crystal, symmetry, system, functional, remark, result, measured
Pb2Zr3O8, C2/m, +0.5% biaxial strain parallel to (010), hybrid DFT (HSE06), -, computed minimum direct band gap 4.702 eV; ΔE vs. the undeformed cell 0.124 meV atom⁻¹; ⟨σ_∥⟩ (tension positive) 0.537 GPa, -
CdHgSTe, P3m1, +1.5% biaxial strain parallel to (11-20), DFT (LDA), -, ΔE vs. the undeformed cell 2.898 meV atom⁻¹; ⟨σ_∥⟩ (tension positive) 1.101 GPa, -
Mg5Zn, Pmma, -, DFT (PBEsol), -, cell volume per atom 21.0 Å³/atom, -
IrCoCu2Al6, P3m1, +6.75% shear strain between [0001] and [1-100], DFT (LDA), -, computed VBM–CBM gap 0.00 eV, -
C54 RuAl2, -, -, r2SCAN+SOC, -, ΔH_f -0.77 eV/atom, -
CoCu5Al4, P3m1, -, hybrid DFT (HSE06), -, computed VBM–CBM gap 0.00 eV, -
C11b molybdenum digermanide, -, +0.8% strain applied along the [110] axis, DFT (PBEsol), -, computed VBM–CBM gap 0.00 eV, "unstrained MoGe2 (phase not stated): band gap 0 eV (metallic, no gap)"
HfPd4Ga3, R-3m, -, PET-OMAD-S (machine-learned potential), -, cell volume per atom 15.2 Å³/atom, -
SnGeO4, Cm, -, DFT (PBEsol), -, computed minimum direct band gap 1.357 eV, -
HfTa2C, Amm2, -, DFT (PBEsol), -, cell volume per atom 15.6 Å³/atom, -
SrNiPdSi, R3m, -, DFT (r2SCAN), -, ΔH_f -0.59 eV/atom, -
In4NPAs2, P3m1, -, PET-OMAD-S (machine-learned potential), -, ΔH_f 0.00 eV/atom, -
Ca2CoO3Br, P4/nmm, -, rVV10, -, C44 24.19 GPa; Poisson's ratio (Voigt–Reuss–Hill average) 0.236, -
KScRu2O6, P4/mmm, 6 GPa, rSCAN, -, computed VBM–CBM gap 0.00 eV, -
NbMo2Pt2Al6, Cm, -, hybrid DFT (HSE06), doubtful: this method may have relaxed the cell to another structure than the given one, density of states N(E) averaged over approximately E_F ± 0.4 eV 0.375 states/eV per atom, -
UIr3B2, P6/mmm, +1.5% uniaxial strain along [0001], OFR2, -, net magnetic moment μ 0.33 Bohr magnetons per atom, -